Simulation summary

Pt3S2Se2Te2 [P3m1] / TASK / density of states within about 0.2 eV of the Fermi level: 0.340 states/eV per atom
V5Se2S2 [C2/m], +2.4% biaxial strain in the (001) plane / TASK / density of states within about 0.2 eV of the Fermi level: 0.652 states/eV per atom
intermetallic ZnSnBi₂ [Pmmn, no. 59], -2% [001] uniaxial strain / HSE06 / density of states within about 0.2 eV of the Fermi level: 0.378 states/eV per atom
intermetallic RhNi₅Cu₄ [P4/mmm, no. 123] / LDA / density of states within about 0.2 eV of the Fermi level: 1.439 states/eV per atom / largest spin moment on one atom: 0.383 μB
Sr₂V₂O₅ (strontium vanadium oxide) [Pmmm, no. 47] / r2SCAN / density of states within about 0.2 eV of the Fermi level: 0.293 states/eV per atom / spin polarisation near the Fermi level: 81.61 % / largest spin moment on one atom: 1.117 μB
HfTi₂Cr₂N₅ (hafnium titanium chromium nitride) [R3̄m, no. 166] / HSE06 (remark: not the ground state) / density of states within about 0.2 eV of the Fermi level: 0.177 states/eV per atom / largest spin moment on one atom: 2.521 μB
Hf₆WSi (hafnium tungsten silicide) [Pm3̄, no. 200] / PBEsol / density of states within about 0.2 eV of the Fermi level: 1.507 states/eV per atom
PbTe [Pm-3m] / LDA / density of states within about 0.2 eV of the Fermi level: 0.632 states/eV per atom / mean Fermi velocity: 6.095 10⁵ m/s
L12 Pt3Sn [Pm-3m], +1.8% shear strain between [110] and [001] / LDA / density of states within about 0.2 eV of the Fermi level: 0.302 states/eV per atom / mean Fermi velocity: 3.117 10⁵ m/s / energy relative to the unstrained cell: 1.233 meV/atom / shear stress: 1.428 GPa
BaCo₂As₂ (barium cobalt arsenide) [I4/mmm, no. 139] / PBEsol / density of states within about 0.2 eV of the Fermi level: 0.976 states/eV per atom
Sb₂AgTe₄ [P3m1, no. 156] / HSE06 / density of states within about 0.2 eV of the Fermi level: 0.365 states/eV per atom
Fe₆SnGe (iron tin germanide) [P4/mmm, no. 123], at the lattice parameters of Fe₆GaGe / r2SCAN / density of states within about 0.2 eV of the Fermi level: 0.461 states/eV per atom / spin polarisation near the Fermi level: -4.83 % / largest spin moment on one atom: 2.606 μB